With LAK, we obtain for the Mo-Mn-Pt compound Mo3Mn3Pt2 (P-6m2) a mean density of states in a window of roughly ±0.2 eV centred on E_F of 0.833 states/eV per atom.